DFT results

Calculations on oxygen vacancy near the a-HfO2/a-InGa3Zn2O8 interface (a-InGa3Zn2O8 side of interface 1, d = 1.4 Å) with hybrid DFT (HSE06) (remark: one site in one model; shallow levels aren't counted; includes a wider rearrangement of the stack; a lower structure may be missing) yield a charge state stable throughout the band gap of amorphous InGa3Zn2O8 of 2 e.
With DFT (r2SCAN), we obtain for oxygen vacancy near the a-Al2O3/a-InGa3Zn2O8 interface (a-InGa3Zn2O8 side, 1.6 Å from interface 2, local coordination 1 Ga + 2 Zn) (remark: one site in one model; shallow levels aren't counted; includes a wider rearrangement of the stack; a lower structure may be missing) a charge state stable throughout the band gap of amorphous InGa3Zn2O8 of 2 e.